Computed values

1. CaFe2O4-type strontium yttrium oxide: derived from a search for surface states (r2SCAN) share of the crystal's semilocal gap that the face keeps 84 %
2. Cu₂CdSnTe₂S₂ (space group C2): the study of doping limits (r2SCAN, against HSE06's band edges) p-type doping limit above the valence-band top 0.16 eV, n-type doping limit below the conduction-band bottom 0.22 eV, lower doping limit 0.16 eV
3. Hg₄MnIn₂Te₈ (space group I4̄m2): r2SCAN+rVV10 density 6.82 g/cm³, energy above competing phases 5 meV/atom, cohesive energy 2.43 eV/atom
4. UIrAl (space group P6̄2m): DFT-r2SCAN theoretical band gap 0.00 eV